compound & case & method & Bader charge of the reacting Co atom at the transition state [e] & Bader charge of the reacting Mo atom at the transition state [e] & Bader charge of the reacting C atom at the transition state [e] \\
\hline
Co(0001) (clean surface) & reaction Mo(MeCp)(CO)2(NO) → Mo(MeCp)(CO)(NO)* + CO* (Mo(MeCp)(CO)2(NO) = dicarbonyl(methylcyclopentadienyl)(nitrosyl)molybdenum), 0.84 nm² cell & r2SCAN+rVV10 & 0.11 & 1.35 & 0.58 \\